Simulation summary

vanadium(IV) carbide (space group Fm-3m), O bound to the C vacancy, O coordinated by 6 V by r²SCAN (remark: not checked against measurements; run without spin, though r2SCAN would give the crystal moments) -> binding energy of interstitial O to the vacancy (positive if they attract, without zero-point energy) 3.07 eV, binding energy of interstitial O to the vacancy (positive if they attract, with zero-point energy) 3.07 eV